r2SCAN meta-GGA predicts that RhRuScTi (No. 216) has a volume of 15 Å³ per atom.